With r2SCAN+rVV10, we obtain for a single In atom adsorbed on Ru(0001) with a monolayer of H in the fcc hollow sites a nearest H neighbor distance at the minimum-energy binding site of 2.36 Å, a height above the topmost atom of the clean surface at the most stable adsorption site of 1.72 Å, a q_Bader at the most stable adsorption site of 0.55 e and an absolute Hirshfeld spin moment of the adatom at its most stable site of 0.00 μ_B.

Calculations on a single Mg adatom on diamond(111), with one H on each top C atom with r2SCAN+rVV10 yield a shortest interatomic distance to H at the top of the lowest hopping barrier of 3.20 Å, a height h at the TS of the most favorable hop, above the top atom of the clean surface of 2.99 Å, a Bader charge at the saddle point for the most favorable hop of 0.04 e and a magnitude of the adatom's Hirshfeld spin moment at the transition state of the lowest-barrier hop of 0.00 μ_B.